Computed values

LiK2AlCl6 (space group No. 225) by PBEsol => lowest ω_opt(Γ) (< 0 if imaginary) -43.20 cm⁻¹, ⟨ε∞⟩ 2.939, static refractive index n(0) averaged over directions 1.714, optical birefringence (extraordinary minus ordinary) 0.000
Pd2RhIn3 (space group No. 164) by LDA => average volume per atom 16.4 Å³ per atom
RbSnAs (space group No. 156) by MS2 => average volume per atom 33.6 Å³ per atom
Pd6GeSi2 (space group No. 189) by WC => near-Fermi-level density of states (DOS, window half-width ≈ 0.2 eV) 0.199 states/eV per atom